compound; symmetry; case; theory; remark; result
HBr-mediated Ga–As bond scission in the GaAs model cluster GaCl2(H2O)-AsH2 in water; -; pathway with the new ligand coordinating to the metal first, 3 additional explicit waters, preformed etchant complex at 1 mol/L; LC-ωPBE-D3(BJ)/SMD//B3LYP-D4; "this method missed its lab check; in ωB97M-V/SMD it lies below a neighboring minimum, so is no barrier from that side; includes the metal's uptake of water; the metal may hold too few waters"; ΔG(TS3, Ga–As cleavage) vs. separated reactants at 25 °C -2.8 kJ/mol
aqueous-phase [Co(NH3)3(OH)(H2O)2]2+; -; six-coordinate octahedral, total spin 0; B3LYP-D4/C-PCM with no outer waters; -; harmonic wavenumber of the highest-frequency mode 3799 cm^-1
uncovered (111) face of rhodium; -; "surface Rh atom (bonded to 9 Rh, and to C of the adsorbate; level with the adsorbate-free surface's top heavy atom; one of 3 alike) beside the adsorbed product of the step InMe3 → InMe2* + Me*, coverage = 1.01/nm2"; r2SCAN on r2SCAN+rVV10 geometries; the product may have lower forms; "atoms-in-molecules (AIM) charge on Rh in the ground state 0.05 e; Q_Bader of Rh (final state, incl. core-hole charge) -0.07 e"
wurtzite AlN; P63mc; Mg on Al's site next to interstitial H, in its lowest form at each charge; DD-r2SCAN; not checked against measurements; "lowest eigenvalue of the elastic dipole tensor in charge state 0 (positive for lattice expansion) 6.9 eV; second-largest principal component of the elastic dipole tensor for charge state 0 (positive if the defect expands the lattice) 9.4 eV; largest eigenvalue of the defect force-dipole tensor at charge 0 (positive when the defect expands the lattice) 11.1 eV"
SrTiO3 (perovskite, 8 f.u. cell, 2 La in place of Sr, 2 Al in place of Ti); -; unstressed Cm phase, single quasi-random configuration, pseudocubic frame with a ≤ b ≤ c; DFT-PBEsol; the same calculation in PBEsol on the r2SCAN+rVV10 structure missed its lab check; "optical dielectric constant along the a axis 5.77; electronic dielectric constant ε_∞ along b 5.73; optical-frequency dielectric constant for E ∥ c 5.73"
Mo on S's site in free-standing monolayer MoSSe (Janus 2H); -; -; DFT-HSE06; such values missed their lab check; "transition level ε(+/0) measured from the VBM 0.53 eV; transition level ε(+/0) measured down from the CBM 1.57 eV; CTL (+1/0) w.r.t. vacuum -5.54 eV; transition level ε(0/-) measured from the VBM 1.50 eV; transition level ε(0/-) measured down from the CBM 0.61 eV; CTL (0/-1) w.r.t. vacuum -4.57 eV"
outward diffusion of H at the Sc-terminated ScSi(010) surface; -; axes c < a < b, 1.7 H atoms/nm², from its most stable site 2.15 to 4.3 Å deep to that up to 2.15 Å deep; BEEF-vdW on rescaled rev-vdW-DF2 geometries; "not checked against measurements; run without spin, though it may be magnetic"; overall electronic energy barrier (w/o ZPVE) 0.91 eV
single Nb atom on freestanding monolayer 1H-MoSe2 with a V_Mo defect; -; adsorption site, 80-atom periodic sheet; HSE06+rVV10 on r2SCAN+rVV10 geometries; -; "HOMO energy referenced to vacuum at the atom-bearing face -5.80 eV; lowest unoccupied eigenvalue aligned to the electrostatic vacuum potential on the atom's side -5.41 eV"